At the transition-state theory on r2SCAN+rVV10 level, the reaction Ru(EtCp)(dmpd) → Ru(EtCp)* + dmpd* (Ru(EtCp)(dmpd) = (2,4-dimethylpentadienyl)(ethylcyclopentadienyl)ruthenium) on Cu(111) (clean surface) (0.88 nm² supercell, gas pressure 10 Pa) (remark: this method missed its lab check on sticking probabilities; a higher saddle may lie on the way; a structure isn't fully relaxed; crowded by its periodic images; the product can fall back, so it assumes a further step that takes 1 s; the saddle covers only part of the step; with estimated vibrations) shows a log10 of the net rate per site in s⁻¹, ignoring competing reactions (150 °C) of -10.9, a log10 of the net rate per site in s⁻¹, ignoring competing reactions (250 °C) of -11.3, a log10 of the net rate per site in s⁻¹, ignoring competing reactions (350 °C) of -11.8 and a log10 of the net rate per site in s⁻¹, ignoring competing reactions (450 °C) of -12.2.

According to optB88-vdW//rev-vdW-DF2, the reaction Ni(acac)2* → Ni(CH3C(O)CC(CH3)O)(acac)* + H* on Al/Ni-terminated NiAl(110) (acac: acetylacetonate) (remark: the same calculation in rev-vdW-DF2 missed its lab check; a much lower path may exist) has an activation barrier from the adsorbed reactant of 1.97 eV and an energy of the transition state relative to the gas-phase reactant of -0.06 eV.

According to PBEsol, wurtzite GaN with 8.33% Zn on the cation sublattice and 8.33% O on the anion sublattice (no applied stress, one quasirandom Ga$_{44}$Zn$_{4}$N$_{44}$O$_{4}$ supercell, lowest-energy route found for polarity inversion of 48 f.u., path unconstrained) (remark: not checked against measurements) has a switching barrier of 106.1 meV per formula unit.

At the LAK + Boltzmann transport with a constant mean free path level, tetragonal MgPt$_{5}$P in P4/mmm (cell and coordinates from the r²SCAN meta-GGA) (remark: the same calculation in r2SCAN missed its lab check) shows an ordinary weak-field Hall coefficient at 295 K (negative if electron-like) (field along a) of 5.45 ×10⁻¹⁰ m³/C, an ordinary weak-field Hall coefficient at 295 K (negative if electron-like) (field along c) of 1.79 ×10⁻¹⁰ m³/C and an ordinary weak-field Hall coefficient at 295 K (negative if electron-like) (averaged over directions) of 4.23 ×10⁻¹⁰ m³/C.

According to optB88-vdW//rev-vdW-DF2, the reaction SiO* → O* + Si* on Mo/Si-terminated tetragonal MoSi2(110) (remark: the same calculation in rev-vdW-DF2 missed its lab check) has an activation barrier from the adsorbed reactant of 0.29 eV and an energy of the transition state relative to the gas-phase reactant of -2.04 eV.

At the transition-state theory on optB88-vdW//r2SCAN+rVV10 level, the reaction butanal → C4H7O* + H* (by C-H scission) on bare Pt(111) (1.07 nm² cell, gas at 10 Pa) (remark: r2SCAN+rVV10 missed its lab check on sticking probabilities; assumes that the H is carried off; its electronic state is in doubt) shows a log10 of the net rate per site in s⁻¹, ignoring competing reactions (150 °C) of 4.4, a log10 of the net rate per site in s⁻¹, ignoring competing reactions (250 °C) of 3.6, a log10 of the net rate per site in s⁻¹, ignoring competing reactions (350 °C) of 2.8 and a log10 of the net rate per site in s⁻¹, ignoring competing reactions (450 °C) of 2.3.

At the r2SCAN+SOC level, marcasite-type CoAs$_{2}$ (r2SCAN-relaxed structure, c < a < b) shows a product ρλ of resistivity and mean free path (constant mean free path, along a) of 47.7 ×10⁻¹⁶ Ω m², a product ρλ of resistivity and mean free path (constant mean free path, along b) of 48.8 ×10⁻¹⁶ Ω m², a product ρλ of resistivity and mean free path (constant mean free path, along c) of 11.4 ×10⁻¹⁶ Ω m² and a product ρλ of resistivity and mean free path (constant mean free path, from the conductivity's mean over directions) of 23.2 ×10⁻¹⁶ Ω m².

At the a collision-limit estimate on ωB97M-V//PBE0-D3(BJ) with Lindemann falloff level, the gas-phase reaction SiBr(CH3)3 → SiBr(CH3)2 + CH3 (remark: not checked against measurements) shows a log10 of an upper bound on the rate constant in s⁻¹ (300 °C, in 100 Pa of N2) of -16.8.

According to LDA, indium-doped wurtzite GaN (8.33% of cation sites) ((0001) film, ε$_{xx}$ = ε$_{yy}$ = -3%, single SQS cell (Ga$_{44}$In$_{4}$N$_{48}$)) (remark: the same calculation in r2SCAN+rVV10 missed its lab check) has an optical permittivity perpendicular to c of 5.61 and an optical permittivity along c of 6.07.

According to ωB97X-D3(BJ), gaseous Ni(OH)(acac) (name: (acetylacetonato)(hydroxo)nickel) has a shortest Ni-O distance (center to ligand) of 1.762 Å, a longest Ni-O distance (center to ligand) of 1.954 Å, a smallest O-Ni-O angle of 95 degrees and a largest O-Ni-O angle of 157 degrees.

According to RPBE//rev-vdW-DF2, the reaction CHCHCHCHCH* → CHCHCHCCH* + H* on Si-terminated NbSi2(10-12) has an activation barrier from the adsorbed reactant of 0.76 eV.

At the r2SCAN ΔSCF level, $\mathrm{V_{Si}}$ in alpha-quartz SiO$_{2}$ (charge 0, atom: O with 2 O at 1.45 to 1.46 Å, part of the defect) (remark: such values missed their lab check; less sure, as charge may have moved towards the hole) shows a core-level O 1s binding-energy shift (relative to the perfect crystal) of 2.92 eV and a final-state (screening) part of the O 1s shift (relative to the perfect crystal) of -0.76 eV.

According to LAK on r2SCAN geometries, an O atom (bonded to 3 In and 1 Zn; 3.20 Å from the defect) at an O vacancy holding two H (charge 0; as two H on metals; the missing O was bonded to 1 In, 1 Ga and 1 Zn; nearest metals Zn at 2.6 Å, In at 2.6 Å, Ga at 2.7 Å, Zn at 2.9 Å and Zn at 3.2 Å) in low-density amorphous InGaZnO$_{4}$ (5.53 g/cm³) (remark: such values missed their lab check; a learned potential made the glass) has a quadrupole coupling C_Q of ¹⁷O of 1.93 MHz.

According to binary-encounter-Bethe (BEB) theory on Hartree-Fock orbitals with an ωB97M-V threshold, gaseous TiH3Cl (name: chlorotrihydridotitanium) (remark: not checked against measurements; Hartree-Fock's electronic state may differ from DFT's) has a total electron-impact ionization cross section at 100 eV of 7.68 Å², a total electron-impact ionization cross section at 200 eV of 6.01 Å², a total electron-impact ionization cross section at 500 eV of 3.50 Å² and a total electron-impact ionization cross section at 1000 eV of 2.12 Å².

At the harmonic transition-state theory on RPBE//rev-vdW-DF2 level, *CHCHCHCHCH + *O → *CHCHCHCHC + *OH on Ru(0001) shows a log10 of the forward rate constant in s⁻¹ (200 °C, per site at unit coverages) of -0.3, a log10 of the forward rate constant in s⁻¹ (300 °C, per site at unit coverages) of 2.1, a log10 of the forward rate constant in s⁻¹ (400 °C, per site at unit coverages) of 3.8 and a log10 of the backward rate constant in s⁻¹ (300 °C, per site at unit coverages) of 3.6.

According to HSE06 on r2SCAN geometries, InP:Te (F-43m, N_Te = 6.1×10²⁰ cm⁻³, 3.12% of P sites) (non-SOC calculation, ordered array of charge-neutral dopants, undoped r2SCAN+rVV10 cell parameters) (remark: this method missed its lab check) has a calculated change in the band gap on doping (between the host-like band edges) of -0.012 eV.

At the r2SCAN level, a freestanding 0.84-nm-thick (001)-oriented thin film of orthorhombic NiSi in Pnma (12-atomic-layer slab, Si-terminated on both sides, unrelaxed spacing of 0.59 Å to the subsurface Ni layer, ordered F adlayer (5.9 atoms/nm²) on the top surface, T = 300 K, transport along [010], projected onto atomic spheres) shows a share of the ballistic conductance (on the adsorbed F) of 1.3 %, a share of the ballistic conductance (layer 1 from the top, Si) of 3.3 %, a share of the ballistic conductance (layer 2 from the top, Ni) of 15.4 %, a share of the ballistic conductance (layer 3 from the top, Ni) of 10.2 %, a share of the ballistic conductance (layer 4 from the top, Si) of 3.2 % and a share of the ballistic conductance (layer 5 from the top, Si) of 3.6 %.

At the r2SCAN+rVV10 level, a single Mo adatom on W(110) with Mn in a quarter of its top layer (remark: not checked against measurements; the added element's arrangement is assumed) shows a hopping diffusion barrier in the easiest direction of 0.813 eV.

At the harmonic transition-state theory on r2SCAN+rVV10//rev-vdW-DF2 level, the elementary step SiHCH$_{3}$* → CH$_{3}$* + SiH* over the Si termination of C49-TiSi$_{2}$(021) indexed with a < c < b (remark: the same calculation in rev-vdW-DF2 missed its lab check on barriers) shows a log10 of the forward rate constant in s⁻¹ (200 °C) of -0.6, a log10 of the forward rate constant in s⁻¹ (300 °C) of 1.7, a log10 of the forward rate constant in s⁻¹ (400 °C) of 3.3 and a log10 of the backward rate constant in s⁻¹ (300 °C, per site at unit coverages) of -2.2.

At the ωB97M-V/SMD//B3LYP-D4 level, the aqueous cleavage of the Ge-O bond of GeH2(SiH3)-OH (a cluster model of SiGe) by acid hydrolysis with H3O⁺ (3 further explicit waters, etchant at 1 mol/L, associative path) (remark: this method missed its lab check) shows a Gibbs energy of the reactant complex relative to the separated reactants (25 °C) of 21.9 kJ/mol, a Gibbs energy of the first transition state relative to the separated reactants (Ge-O forms and H transfer, 25 °C) of 32.3 kJ/mol, a Gibbs energy of the intermediate relative to the separated reactants (adduct, 25 °C) of 20.7 kJ/mol and a Gibbs energy of the product complex relative to the separated reactants (25 °C) of 21.9 kJ/mol.

According to r2SCAN on HSE06 geometries, $\mathrm{V_{In}}$ in bixbyite In$_{2}$O$_{3}$ in Ia-3 (charge 0, spin 1/2, on the In site with 6 O at a mean 2.19 Å, about C2 symmetry, nucleus: O with 1 O at 1.31 Å and 1 In at 2.47 Å, with the most spin, mean of 2 alike) has a net spin on the atom (in its Voronoi cell) of 0.467 electrons.

At the rev-vdW-DF2 on r2SCAN+rVV10 geometries level, a single Pt adatom on free-standing monolayer h-BN with one B monovacancy under 4% biaxial tensile strain (remark: the same calculation in r2SCAN+rVV10 missed its lab check) shows a binding energy (at its deepest site, against the free atom, positive if bound) of 7.53 eV, an energy relative to the free atom (at the transition state for passing through) of -6.75 eV, an energy relative to an adatom on the pristine sheet (at its deepest site) of -5.47 eV and an energy relative to an adatom on the pristine sheet (at the transition state for passing through) of -4.69 eV.

According to r2SCAN on r2SCAN+rVV10 geometries, a surface Zn atom (bonded to 4 S; 3.9 Å below the surface's top heavy atom; one of 3 alike) of zinc-blende ZnS(110), with one H2S for each top Zn, a third of them split into SH and H (remark: the surface is metastable, as it has a lower form) has a Bader charge of Zn (ground state) of 0.94 e, a Bader charge of Zn (with the core hole, counting its charge) of 1.43 e and a range of the initial-state Zn 2p3/2 shifts over the like atoms (highest less lowest) of 0.10 eV.

At the transition-state theory on optB88-vdW//r2SCAN+rVV10 level, tricarbonyl(trimethylenemethane)ruthenium adsorbed on OH-terminated disordered RuO$_{2}$ layer on Ru(0001) at 3.8 OH/nm², modelling native ruthenium oxide (slab cell with a surface area of 1.57 nm²) (remark: not checked against measurements; includes a change of the surface's moments; its electronic state is in doubt; one patch of a glass that a learned potential made; the adsorbed molecule has a nearly broken bond) shows a Arrhenius activation energy of molecular desorption (250 °C) of 0.70 eV, a log10 of the rate constant of molecular desorption in s⁻¹ (150 °C) of 11.3 and a log10 of the rate constant of molecular desorption in s⁻¹ (250 °C) of 12.9.

According to transition-state theory on ωB97M-V//r2SCAN+rVV10, the reaction [C2H3O2]* + Hf(NO3)4 → NO3* + [C2H3O2]Hf(NO3)3 at a full inhibitor layer of acetic acid (bound by AcOH + NH2* → C2H3O2* + NH3; 4.3 per nm²), less one molecule per cell, on amorphous Si3N4 with 4.3 NH2 and 4.3 NH per nm² (1.16 nm² cell, gas at 10 Pa) (remark: not checked against measurements; from a constrained structure, not a true saddle; its edge-sharing tetrahedra may be unusually reactive; one patch of a glass that a learned potential made; the slab has a lower form; with estimated vibrations) has a log10 of the net rate per site in s⁻¹, ignoring competing reactions (150 °C) of -15.0, a log10 of the net rate per site in s⁻¹, ignoring competing reactions (250 °C) of -10.7 and a log10 of the net rate per site in s⁻¹, ignoring competing reactions (350 °C) of -9.5.

According to LDA, Pca2_1 HfO$_{2}$:(La,Ti) with 12.5% La and 6.25% Ti on the cation sublattice and 3.12% charge-compensating V_O on the O sublattice (fully relaxed, one Hf$_{26}$La$_{4}$Ti$_{2}$O$_{62}$ special quasirandom structure (SQS), single-domain, x_1 along the long axis and x_3 along P, with P referenced to fluorite) (remark: not checked against measurements; the polar phase is strongly distorted) has an elastic constant C11 of 283 GPa, an elastic constant C22 of 355 GPa, an elastic constant C33 of 361 GPa, an elastic constant C23 of 147 GPa, an elastic constant C13 of 101 GPa and an elastic constant C12 of 148 GPa.

At the r2SCAN + a Boltzmann size-effect model level, C14 ScRu$_{2}$ ((10-11)-oriented single crystal, current in the (10-11) plane at 90° to [-12-10], completely diffuse boundary scattering at the surfaces) (remark: not checked against measurements; its bulk resistivity comes from a calculation that missed its lab check) shows a square-wire resistivity at 295 K (5 nm wide) of 66.6 μΩ cm, a square-wire resistivity at 295 K (10 nm wide) of 58.6 μΩ cm and a square-wire resistivity at 295 K (20 nm wide) of 54.7 μΩ cm.

According to rev-vdW-DF2, CH$_{3}$NC(CH$_{3}$)NCH$_{2}$(ads) on Al$_{3}$Sc(111) with Al/Sc termination has a shortest bond from adsorbate C to surface Al of 2.15 Å, a shortest bond from adsorbate C to surface Sc of 2.49 Å, a shortest bond from adsorbate N to surface Al of 2.01 Å, a shortest bond from adsorbate N to surface Sc of 2.21 Å, a longest C-N bond length within the adsorbate of 1.47 Å and a C-C bond length within the adsorbate of 1.50 Å.

According to PBE0-D3(BJ)//ωB97X-D3(BJ), gaseous CrOBr (name: bromooxochromium) (remark: not checked against measurements) has a vertical ionization energy of 9.31 eV, a vertical electron affinity of 1.79 eV, an adiabatic electron affinity of 2.01 eV and an anion vertical detachment energy of 2.23 eV.

At the r2SCAN+rVV10 level, ZrO$_{2}$ in the polar orthorhombic Pca2_1 phase ((111) film, -2% epitaxial strain) (remark: not checked against measurements) shows a lattice constant a of 5.223 Å, a lattice constant b of 5.026 Å and a lattice constant c of 5.050 Å.

At the DD-PBE0 on HSE06 geometries level, interstitial F next to interstitial F in wurtzite GaN in P63mc (charge -1, spin 1/2, about Cs symmetry) shows a net spin on all the F atoms of 0.07 electrons, a net spin on all the Ga atoms of -0.01 electrons and a net spin on all the N atoms of 0.93 electrons.

At the transition-state theory on CCSD(T)//PBE0-D3(BJ) level, the gas-phase reaction SbH2(SMe) → SbH + MeSH (remark: not checked against measurements; the products need a change of spin) shows a log10 of the high-pressure rate constant in s⁻¹ (200 °C) of -3.7, a log10 of the high-pressure rate constant in s⁻¹ (300 °C) of -0.7 and a log10 of the high-pressure rate constant in s⁻¹ (400 °C) of 1.4.